DFT results

V₃Co (Pm3̄n, no. 223), -1% biaxial strain in the (110) plane
functional: hybrid DFT (HSE06)
cell volume per atom: 11.9 A^3/atom

Mo2Si (P-31m), +0.75% biaxial strain in the (0001) plane
functional: DFT (r2SCAN)
cell volume per atom: 17.7 A^3/atom

Mn₂FeCoC₄ (I4̄, no. 82), on the lattice of Mn2FeCoN4
functional: DFT-PBEsol
DOS within ~0.2 eV of EF: 0.417 states/eV per atom
degree of spin polarisation around EF: -92.25 %
largest single-site spin moment (m_max): 0.632 μB

PtSi (P6₃/mmc, no. 194)
functional: DFT-PBEsol
θD from the mean sound velocity: 296.7 K

WTiTa₂O₈ (Cm, no. 8), on the lattice of WTiV2O8
functional: PBEsol+DMFT
calculated VBM–CBM gap: 0.00 eV

InBi (Fm3̄m, no. 225)
functional: DFT-PBEsol
C44: 1.06 GPa
VRH Poisson's ratio: 0.405

Ti4PtNiAl6 (Imm2), -0.5% biaxial strain in the (001) plane
functional: hybrid DFT (HSE06)
DOS within ~0.4 eV of EF: 0.462 states/eV per atom
strain energy Es: 0.546 meV/atom
mean in-plane stress σ∥ (positive = tensile): -1.232 GPa

Pd2Pt6Ga (Imm2)
functional: hybrid DFT (HSE06)
calculated VBM–CBM gap: 0.00 eV

W₄S₇Te (P3m1, no. 156)
functional: GFN1-xTB (tight binding)
K0: 69 GPa

C₃₄H₂₀F₄O₂ (P1̄, no. 2)
functional: rVV10
lowest optical-branch frequency at the BZ center (negative for an imaginary mode): 53.13 cm^-1

RaCaScSbO₆ (F4̄3m, no. 216)
functional: DFT-PBEsol
formation energy from the elements: -2.69 eV/atom

C₆H₄ClNO₂ (P1̄, no. 2), at 1.5 GPa
functional: HISS
electron effective mass m*: 1.21 mₑ

TaNbW4Mo2 (P-4m2)
functional: DFT-PBEsol
DOS within ~0.2 eV of EF: 0.408 states/eV per atom

NaBaCoH₆ (F4̄3m, no. 216), +3.38% shear strain between [110] and [001]
functional: PBEsol+DMFT
largest persistent d-electron local moment in the paramagnet: 0.036 μB
max. instantaneous d moment: 1.187 μB

LiZrNiIn (P4₂22, no. 93)
functional: DFT-PBEsol
cell volume per atom: 16.3 A^3/atom

CsAuMnTe₂ (Cmme, no. 67), spins parallel
functional: LDA+U
net spin moment: 1.00 Bohr magnetons per atom

Re₂S₂SeTe (Pm, no. 6)
functional: rVV10
DOS within ~0.2 eV of EF: 0.338 states/eV per atom

C₄O₂Se₄ (P2₁/c, no. 14)
functional: MACE-MPA-0+D3(BJ) (machine-learned potential)
remark: doubtful: it relaxed to a cell whose proportions differ from the given one's by over 8%
Hill-averaged shear modulus GH: 6.31 GPa
Young's modulus (Voigt–Reuss–Hill average): 16.79 GPa
VRH Poisson's ratio: 0.331

Hf₃NbN (Pm3̄m, no. 221)
functional: DFT-PBEsol
formation energy from the elements: -0.79 eV/atom

MgSnS₃ (C2/c, no. 15)
functional: hybrid DFT (HSE06)
calculated VBM–CBM gap: 2.10 eV

Ba₂NiF₆ (P3̄m1, no. 164)
functional: hybrid DFT (HSE06)
cell volume per atom: 14.5 A^3/atom

ZnTe (R3m, no. 160)
functional: PBE0-1/3
calculated minimum direct energy gap: 3.445 eV
Hill-averaged shear modulus GH: 24.90 GPa
Young's modulus (Voigt–Reuss–Hill average): 64.01 GPa
C11: 85.70 GPa
C12: 35.62 GPa
C13: 26.74 GPa
observed: ZnTe (F-43m): shear modulus = 23.5 GPa, Young's modulus = 61.3 GPa (bulk sample, nanoindentation); ZnTe (cubic, F-43m): band gap = 2.26 eV (300 K)

BaPO₃ (Fm3̄m, no. 225)
functional: MACE-MPA-0 (machine-learned potential)
remark: without LO-TO splitting
ω_max(Γ): 549 cm^-1

CaLaIr₃Rh (R3̄m, no. 166)
functional: LAK
DOS within ~0.4 eV of EF: 0.737 states/eV per atom